First-principles data

Calculations on Al3InBr12 (C2) with PBEsol+D3 (remark: doubtful: it includes the strain energy of another functional's geometry) yield an enthalpy of mixing ΔH_mix from the C2/m end members InBr3 and AlBr3 of 4.347 meV atom⁻¹.